formula & symmetry & system & functional & remark & nearest P–Al separation [Å] & nearest P–Co separation [Å] & distance from P to the nearest ideal Co lattice site (vacant) [Å] \\
\hline
cubic cobalt aluminide & Pm-3m, No. 221 & P bound to the Co vacancy, P coordinated by 8 Al and 6 Co & r2SCAN & run without spin, though r2SCAN would give the crystal moments & 2.50 & 2.83 & 0.00 \\